{"formula": "Al4As2S3", "sg": "Cmc21", "xc": "r²SCAN+rVV10", "enthalpy of formation [eV/atom]": -0.9}
{"formula": "Sn₅O₆", "sg": "P2₁/c", "xc": "HSE", "calculated band-gap energy [eV]": 2.1}
{"formula": "AgSc₃S₄Cl₂", "sg": "C2/m", "xc": "r²SCAN", "total magnetic moment per atom [μB/atom]": 0.0}
{"formula": "Cu2CdSiTeS3", "sg": "Cm", "xc": "HSE", "cell volume per atom [Å³/atom]": 21}
{"formula": "Fe₂RhO₃(BO₃)", "sg": "Pm", "xc": "r²SCAN+U", "B0 [GPa]": 188}
{"formula": "La8Ti7SnRuSb7O48", "sg": "P312", "xc": "HSE", "calculated band-gap energy [eV]": 3.0}
{"formula": "CuMg₂InTe₄", "sg": "I4̄", "xc": "r²SCAN+rVV10", "total magnetic moment per atom [μB/atom]": 0.0}
{"formula": "Ca₂SeS", "sg": "P3m1", "xc": "r²SCAN+rVV10", "cell volume per atom [Å³/atom]": 24}
{"formula": "alpha-ZrMo₂O₈", "xc": "r²SCAN+rVV10", "layer exfoliation energy [meV/Å²]": 31.2}
{"formula": "Na₉Ag₃BiNb₃O₁₆", "sg": "R3m", "xc": "r²SCANh", "cell volume per atom [Å³/atom]": 13}
{"formula": "TlBa₂₂BiTh₈S₅₆", "sg": "Cm", "xc": "r²SCAN+rVV10", "enthalpy of formation [eV/atom]": -1.9}
{"formula": "CrCo₂", "sg": "P6₃/mmc", "xc": "r²SCAN", "enthalpy of formation [eV/atom]": 0.3}
{"formula": "HfSnO₄", "sg": "P2₁2₁2", "case": "(111) face", "xc": "r²SCAN", "specific surface energy [J/m²]": 1.5}
{"formula": "SnSb2O6(OH)2", "sg": "C2/m", "case": "scheme: MBD-FI, parts: layers", "xc": "HSE06+TS (on r²SCAN+rVV10's structures)", "exfoliation energy per unit area (HSE06+TS-vdW) [meV/Å²]": 61.2}
{"formula": "NiTiF₈", "sg": "C2", "xc": "r²SCAN+rVV10", "shear modulus [GPa]": 20, "Young's modulus of elasticity [GPa]": 52}
{"formula": "BaMg₁₆Zn₁₅Te₃₂", "sg": "I4̄2m", "xc": "HSEsol", "calculated density [g/cm³]": 4.65, "energy relative to competing phases [meV atom⁻¹]": 42}
{"formula": "LaTa₃W₂MoS₁₂", "sg": "P3", "xc": "r²SCAN+rVV10", "cell volume per atom [Å³/atom]": 20}
{"formula": "CsGaS₂-mC16", "xc": "HSE", "calculated smallest direct gap [eV]": 4.31, "calculated energy gap including spin-orbit interaction [eV]": 4.30}
{"formula": "Nb₆Ni₁₆Si₇ G phase", "xc": "r²SCAN", "total magnetic moment per atom [μB/atom]": 0.0}
{"formula": "L12 NbRh₃", "xc": "r²SCAN", "shear modulus [GPa]": 159, "Young's modulus of elasticity [GPa]": 399}
{"formula": "VO₂", "sg": "Cmcm", "expt.": "VO2 (P21/c): density 4.65 g/cm³ (specific gravity)", "xc": "r²SCAN+U", "calculated density [g/cm³]": 3.86}
{"formula": "SrCa₃Lu₈O₁₆", "sg": "Pm", "xc": "r²SCAN", "enthalpy of formation [eV/atom]": -3.6}
{"formula": "NiCuP6", "sg": "Pn-3", "case": "(110) surface", "xc": "r²SCAN", "r2SCAN-calculated adsorption energy E_ads for NH₃ [eV]": -0.92}
{"formula": "Sc₂PbC MAX phase", "case": "face: (1 0 2), rich: Pb", "xc": "r²SCAN", "surface energy γ of the energetically favored (102) termination at the lead-rich limit [J/m²]": 1.00, "(102) work function (most stable termination, Pb-rich limit) [eV]": 3.77}
{"formula": "Ni₂Pd₃Te₅Se₅", "sg": "Cm", "xc": "r²SCAN+rVV10", "calculated density [g/cm³]": 7.66, "energy relative to competing phases [meV atom⁻¹]": 33, "atomisation energy per atom [eV/atom]": 3.59, "DOS at the Fermi level [per eV per atom]": 0.44}
{"formula": "Ga₂Al₂Si₁₁C₁₁O₆", "sg": "P3m1", "case": "(0001) face", "xc": "r²SCAN+rVV10", "semilocal ionization energy [eV]": 7.40, "E_vac − E_CBM (semilocal DFT) [eV]": 5.53}
{"formula": "KNb₂N₃", "sg": "R3̄m", "xc": "r²SCAN", "remark": "the magnetic order is undecided", "total magnetic moment per atom [μB/atom]": 0.0}
{"formula": "Pr₂GaIrO₆", "sg": "P2₁/c", "xc": "r²SCAN", "enthalpy of formation [eV/atom]": -2.5}
{"formula": "Ni₇Sc₂O₁₀", "sg": "P1̄", "xc": "r²SCAN+U", "enthalpy of formation [eV/atom]": -1.9}
{"formula": "LuTa₃ReOs₃", "sg": "R3̄m", "case": "(213̄1) face", "xc": "r²SCAN", "specific surface energy [J/m²]": 2.8}
{"formula": "Co4Ge3As", "sg": "Pm", "xc": "r²SCAN", "B0 [GPa]": 158}
{"formula": "RbLi₄AsI₂", "sg": "P4/mmm", "xc": "r²SCAN+rVV10", "cell volume per atom [Å³/atom]": 26}